First-principles data

| Compound | Space group | System | Theory | Remark | Result |
|---|---|---|---|---|---|
| Ni2In-type NiMnSi | - | under 1.5 GPa pressure | HSE06 | - | D(E) averaged from about 0.2 eV below to about 0.2 eV above EF 0.256 states/eV per atom; DOS spin polarization near EF -18.92 %; maximum local spin moment 4.024 μ_B |
| cubic AgPt4Y | F-43m | constrained to the CaPt4Ag lattice | HSE06 | - | calculated electronic band gap 0.00 eV |
| Y3ScO6 | R3 | -1.6% uniaxial strain along [0001] | r2SCAN+D3(BJ)-ATM | doubtful | mh* (harmonic average over directions) 2.466 m_e |
| NaSrGeNbO6 | F-43m | - | GGA-PBEsol | - | heat of formation -2.50 eV/atom |
| tetragonal Sn2GaLu | P4/nmm | - | optB88-vdW | - | D(E) averaged from about 0.2 eV below to about 0.2 eV above EF 0.428 states/eV per atom |
| ZnGa2S4 | Fd-3m | - | SCAN | - | mh* (harmonic average over directions) 0.698 m_e |
| Cs2NiF5 | P4/mmm | - | LDA | - | maximum local spin moment 0.501 μ_B |
| orthorhombic Zn3Pb2MgTe6 | Pmm2 | - | r²SCAN | - | calculated direct band gap 1.120 eV |